rev-vdW-DF2//r2SCAN+rVV10 run on amorphous HfO2 with 6.7 OH per nm², reaction OH* + BuCCH → C6H9* + H2O (BuCCH = 1-hexyne), 1.19 nm² cell (remark: not checked against measurements; one patch of a glass that a learned potential made) finished: energy change of reaction from isolated reactants to adsorbed products = -0.09 eV, ΔE_rxn (separated reactants → separated products) = 0.70 eV, energy of desorption of the volatile product = 0.80 eV
RPBE//rev-vdW-DF2 run on the reaction Mo(cyclo[CCHCHCHCH])* → Mo* + cyclo[CCHCHCHCH]* on Mo(111) (remark: this method puts whole depositions too far uphill) finished: energy change of the surface reaction, each species adsorbed on its own = 0.13 eV